Simulation summary

r2SCAN+rVV10 predicts that Bi2CoLa4 (I4/mmm) has a modulus of elasticity in shear of 28.2 GPa, a tensile modulus of 72.4 GPa, a Poisson's ratio (μ) of 0.28, a density ρ of 7.73 g/cc, a bulk modulus B of 55.9 GPa and an A^U of 0.19.
r2SCAN meta-GGA gives Ba5Mg4Sr (P4/mmm) a modulus of elasticity in shear of 10.0 GPa, a tensile modulus of 24.2 GPa, a Poisson's ratio (μ) of 0.22, a density ρ of 3.15 g/cc, a bulk modulus B of 14.2 GPa and an A^U of 0.85.